{"formula": "cubic YCu3Rh4O12", "sg": "Im-3", "xc": "HSE06", "calculated band gap [eV]": 1.2}